Calculated properties

[r²SCAN+rVV10//rev-vdW-DF2] MoZn₇ [Fm3̄m] (remark: not checked against measurements): ΔEf = 0.0 eV per atom
[r²SCAN ΔSCF] a-InGaZnO₄ (cooling rate 3 K/ps), Ga atom (neighbours O at 1.87, 1.89, 1.93 and 2.01 Å; H at 1.71 Å; nearest metal Zn at 2.75 Å; 1.71 Å from the defect) at an O vacancy holding one H (charge +1; as H on metal; the missing O was bonded to 1 In, 1 Ga and 2 Zn; nearest metals Zn at 1.7 Å, Zn at 1.8 Å, Ga at 2.1 Å, In at 3.0 Å and Zn at 3.2 Å) (remark: not checked against measurements; a learned potential made the glass; includes a lasting rearrangement of the glass; without the cell's charged background, about 0.2 eV higher per unit of positive charge): Ga 2p core-level shift (CLS) from the mean Ga binding energy in the pristine film = 0.18 eV